Calculated properties

Formula & Symmetry & System & Theory & r2SCAN superconducting coherence length in the clean limit, including any spin-orbit correction [nm] & λ × mean-squared phonon energy from r2SCAN (SOC correction included, if any) [meV²] \\
\hline
Li5Pt2Ge4 & P-3m1 & spin-orbit: if heavy & Eliashberg theory (on r2SCAN's linear response, with PBEsol's spin-orbit correction) & 568 & 166 \\